Simulation summary

Compound, Space group, Method, Computed smallest direct gap [eV]
BaSiP2O8, C2/m, DD-RSH-CAM, 9.966